Computed values

orthorhombic Y<sub>4</sub>BiSb<sub>3</sub> (Cmmm, #65)
functional: r²SCAN
DOS near E<sub>F</sub> (about ±0.2 eV): 0.112 states/eV per atom

tetragonal Pd<sub>5</sub>PbAs (P4/mmm, #123), with the lattice vectors of Pd<sub>5</sub>PbP
functional: GGA-PBEsol
DOS near E<sub>F</sub> (about ±0.2 eV): 0.413 states/eV per atom

WTi8 (I4/mmm)
functional: GGA-PBEsol
DOS near E<sub>F</sub> (about ±0.2 eV): 1.949 states/eV per atom

orthorhombic AgAuSn<sub>8</sub> (C222, #21)
functional: MS2
DOS near E<sub>F</sub> (about ±0.2 eV): 0.440 states/eV per atom

tetragonal Ag<sub>4</sub>Mg<sub>5</sub>Ga (P4/mmm, #123)
functional: r²SCAN
remark: doubtful: it relaxed to a cell whose proportions differ from the given one's by over 8%
DOS near E<sub>F</sub> (about ±0.2 eV): 0.262 states/eV per atom

tetragonal TaMnAl<sub>2</sub> (P4/mmm, #123)
functional: HSE
remark: doubtful: it relaxed to a cell whose proportions differ from the given one's by over 8%
DOS near E<sub>F</sub> (about ±0.2 eV): 0.371 states/eV per atom
spin polarization near E<sub>F</sub>: -37.39 %
shear modulus (VRH average): 72.58 GPa
Young's modulus (Voigt–Reuss–Hill average): 178.2 GPa
C<sub>11</sub>: 267.1 GPa
C<sub>12</sub>: 24.84 GPa

B20 CrGe, biaxial ε<sub>∥</sub> = -2%, (001) plane
functional: rSCAN
DOS near E<sub>F</sub> (about ±0.2 eV): 0.612 states/eV per atom
spin polarization near E<sub>F</sub>: -11.42 %
maximum local spin moment: 1.980 μ_B

cubic RhCo<sub>2</sub> (Fd-3m, #227)
functional: PBEsol+SOC
DOS near E<sub>F</sub> (about ±0.2 eV): 1.226 states/eV per atom
maximum local spin moment: 1.833 μ_B
largest single-atom μ<sub>orb</sub> (magnitude): 0.073 μ_B

orthorhombic CrRu<sub>3</sub>Al<sub>2</sub> (Cmmm, #65)
functional: DFT-LDA
DOS near E<sub>F</sub> (about ±0.2 eV): 0.703 states/eV per atom
maximum local spin moment: 0.000 μ_B

tetragonal CaAgSn<sub>2</sub> (P4/nmm, #129)
functional: r²SCAN
DOS near E<sub>F</sub> (about ±0.2 eV): 0.464 states/eV per atom

tetragonal MnPtNi<sub>2</sub> (P4/mmm, #123), external pressure of 2.5 GPa
functional: HSE
DOS near E<sub>F</sub> (about ±0.2 eV): 0.324 states/eV per atom
spin polarization near E<sub>F</sub>: -36.83 %
maximum local spin moment: 4.207 μ_B

cubic TiMnPtTl (F-43m, #216)
functional: GGA-PBEsol
remark: doubtful
DOS near E<sub>F</sub> (about ±0.2 eV): 1.160 states/eV per atom
mean Fermi velocity ⟨v<sub>F</sub>⟩: 2.401 10⁵ m/s
spin polarization near E<sub>F</sub>: -50.28 %
maximum local spin moment: 2.907 μ_B

MoPt2 (Immm), -2% biaxial strain in the (010) plane
functional: HSE
DOS near E<sub>F</sub> (about ±0.2 eV): 0.474 states/eV per atom
mean Fermi velocity ⟨v<sub>F</sub>⟩: 6.779 10⁵ m/s
elastic strain energy: 17.93 meV per atom
avg. in-plane stress (+ = tension): -10.34 GPa

Zr4Ru2NiGa (R-3m), -0.8% uniaxial strain along [0001]
functional: r²SCAN
DOS near E<sub>F</sub> (about ±0.2 eV): 0.755 states/eV per atom
elastic strain energy: 0.424 meV per atom
σ (uniaxial, tension positive): -0.974 GPa

Zr2FeIr2CoGa2 (P-4m2)
functional: GGA-PBEsol
DOS near E<sub>F</sub> (about ±0.2 eV): 0.333 states/eV per atom
spin polarization near E<sub>F</sub>: -6.12 %
shear modulus (VRH average): 69.01 GPa
Young's modulus (Voigt–Reuss–Hill average): 186.1 GPa
C<sub>11</sub>: 310.5 GPa
C<sub>12</sub>: 127.1 GPa

orthorhombic Y<sub>4</sub>CoCuS<sub>2</sub> (Amm2, #38), biaxial ε<sub>∥</sub> = +1.5%, (001) plane
functional: DFT-LDA
DOS near E<sub>F</sub> (about ±0.2 eV): 0.638 states/eV per atom

hexagonal NbMoCo<sub>6</sub> (P-6m2, #187)
functional: r²SCAN
DOS near E<sub>F</sub> (about ±0.2 eV): 0.944 states/eV per atom

tetragonal RhNi<sub>2</sub>Cu<sub>2</sub>Al<sub>5</sub> (P4mm, #99), biaxial ε<sub>∥</sub> = +1%, (001) plane
functional: AM05
DOS near E<sub>F</sub> (about ±0.2 eV): 0.365 states/eV per atom

rhombohedral Sc<sub>2</sub>Fe<sub>3</sub>Ir (R-3m, #166), 120° spin structure
functional: GGA-PBEsol
DOS near E<sub>F</sub> (about ±0.2 eV): 0.980 states/eV per atom
maximum local spin moment: 1.528 μ_B
ΔE vs. the FM-start solution: 86.53 meV per Fe atom

TiMnPtIn (F-43m), on the lattice of TiMnPtAl
functional: TASK
remark: doubtful
DOS near E<sub>F</sub> (about ±0.2 eV): 0.723 states/eV per atom
mean Fermi velocity ⟨v<sub>F</sub>⟩: 3.727 10⁵ m/s
spin polarization near E<sub>F</sub>: -46.86 %
maximum local spin moment: 3.442 μ_B

CrW3C2N2 (P3m1)
functional: OFR2
DOS near E<sub>F</sub> (about ±0.2 eV): 0.346 states/eV per atom

monoclinic PtBi<sub>2</sub> (C2/m, #12)
functional: AM05
DOS near E<sub>F</sub> (about ±0.2 eV): 0.358 states/eV per atom

rhombohedral Hf<sub>2</sub>Zr<sub>2</sub>C<sub>3</sub>O (R-3m, #166)
functional: SOGGA11
DOS near E<sub>F</sub> (about ±0.2 eV): 0.296 states/eV per atom

orthorhombic Hf<sub>3</sub>TiCu<sub>6</sub> (Amm2, #38)
functional: r²SCAN
DOS near E<sub>F</sub> (about ±0.2 eV): 0.521 states/eV per atom
spin polarization near E<sub>F</sub>: -11.83 %
maximum local spin moment: 0.710 μ_B

Mg2Cu (Fm-3m)
functional: rSCAN
DOS near E<sub>F</sub> (about ±0.2 eV): 0.447 states/eV per atom
mean Fermi velocity ⟨v<sub>F</sub>⟩: 9.945 10⁵ m/s

L21 MnCo<sub>2</sub>Al
functional: r²SCAN
DOS near E<sub>F</sub> (about ±0.2 eV): 0.517 states/eV per atom
mean Fermi velocity ⟨v<sub>F</sub>⟩: 1.813 10⁵ m/s
spin polarization near E<sub>F</sub>: 46.34 %
maximum local spin moment: 2.772 μ_B

tetragonal Sr<sub>5</sub>Ba (P4/mmm, #123), with the lattice vectors of Sr<sub>5</sub>Ca
functional: r2SCAN-L
DOS near E<sub>F</sub> (about ±0.2 eV): 1.301 states/eV per atom

trigonal Ir<sub>7</sub>Pd<sub>2</sub> (P-31m, #162), with the lattice vectors of Ir<sub>7</sub>Ni<sub>2</sub>
functional: r²SCAN
DOS near E<sub>F</sub> (about ±0.2 eV): 1.011 states/eV per atom

Pb5Bi2OSe (P4/mmm), on the lattice of Ba5Bi2OSe
functional: LAK
DOS near E<sub>F</sub> (about ±0.2 eV): 0.154 states/eV per atom

cubic CuGaF<sub>4</sub> (P-43m, #215), external pressure of 4 GPa
functional: rSCAN
DOS near E<sub>F</sub> (about ±0.2 eV): 1.212 states/eV per atom

hexagonal Ni<sub>6</sub>CuGe (P-6m2, #187), +2% uniaxial strain parallel to [1-100]
functional: GGA-PBEsol
DOS near E<sub>F</sub> (about ±0.2 eV): 1.257 states/eV per atom
spin polarization near E<sub>F</sub>: -43.38 %
maximum local spin moment: 0.264 μ_B
elastic strain energy: 2.631 meV per atom
σ (uniaxial, tension positive): 3.913 GPa

orthorhombic Ga<sub>2</sub>B<sub>2</sub>NAs<sub>3</sub> (Amm2, #38)
functional: optB88-vdW
DOS near E<sub>F</sub> (about ±0.2 eV): 0.131 states/eV per atom